DFT results

tetragonal LaMnSiN (P4/nmm), (100) surface, LaMnSiN-terminated, with LaMnSiN beneath by r2SCAN meta-GGA -> Mn magnetic moment (topmost sites, within atomic spheres) 3.54 μ_B
schafarzikite-type NiSb2O4, (110) surface, O-terminated, with Sb and O beneath by r²SCAN+U -> Ni magnetic moment (topmost sites, within atomic spheres) 1.69 μ_B
cubic Laves phase LuFe2, (110) surface, terminated by half a plane of Fe, with LuFe beneath by r2SCAN meta-GGA -> Fe magnetic moment (topmost sites, within atomic spheres) 2.79 μ_B, Lu magnetic moment (topmost sites, within atomic spheres) 0.33 μ_B
rhombohedral CoPtF6 (R-3), (01-12) surface, F-terminated, with 2 F beneath by r²SCAN+U -> Co magnetic moment (topmost sites, within atomic spheres) 2.60 μ_B
hexagonal La2Fe2I (P6_3/mmc), (10-13) surface, I-terminated, with LaFe beneath by r²SCAN+rVV10 -> Fe magnetic moment (topmost sites, within atomic spheres) 2.71 μ_B
cubic BaGd2O4 (Fd-3m), (110) surface, terminated by half a plane of Gd, with O beneath by r2SCAN meta-GGA -> Gd magnetic moment (topmost sites, within atomic spheres) 6.69 μ_B
tetragonal Ba2Cu3O4Cl2 (I4/mmm), (103) surface, terminated by half a plane of Cu, with O2Cl beneath by r2SCAN meta-GGA -> Cu magnetic moment (topmost sites, within atomic spheres) 0.05 μ_B
trigonal Yb2O2(CN2) (P-3m1), (10-10) surface, terminated by half a plane of CN2, with YbO beneath by r2SCAN meta-GGA -> Yb magnetic moment (topmost sites, within atomic spheres) 0.85 μ_B
rhombohedral NiTi3S6 (R-3), (10-10) surface, NiTi3S6-terminated, with NiTi3S6 beneath by r2SCAN meta-GGA -> Ni magnetic moment (topmost sites, within atomic spheres) 0.70 μ_B, Ti magnetic moment (topmost sites, within atomic spheres) 0.10 μ_B
KU2Se6 (Immm), (013) surface, ending in Se over Se and Se by r²SCAN+rVV10 -> U magnetic moment (topmost sites, within atomic spheres) 1.86 μ_B
cubic Cs2KMoF6 (Fm-3m), (110) surface, terminated by 2 F, with Cs2KMoF2 beneath by r²SCAN+U -> Mo magnetic moment (topmost sites, within atomic spheres) 1.70 μ_B
monoclinic Fe4O(PO4)2 (P2_1/c), (100) surface, Fe-terminated, with O, O, FeO2, FeO2P, P, O and FeO beneath by r²SCAN+U -> Fe magnetic moment (topmost sites, within atomic spheres) 3.25 μ_B